| compound | system | method | remark | shortest Mo–Mo bond length [Å] | upper end of the Mo–Mo bond-length range [Å] | surface–adsorbate Mo–O bond length [Å] | surface–adsorbate Mo–C bond length [Å] |
|---|---|---|---|---|---|---|---|
| pristine molybdenum (110) substrate | surface Mo atom (bonded to 10 Mo, and to O and C of the adsorbate; 0.1 Å above the adsorbate-free surface's top heavy atom; one of 3 alike) beside reacted tricarbonyl(2,3-dimethylbutadiene)ruthenium (split into C8H10O2Ru (on Mo) and CO (on Mo)), surface concentration Γ = 0.89 nm⁻² | r2SCAN+rVV10 | other products may be lower | 2.62 | 3.42 | 2.12 | 2.30 |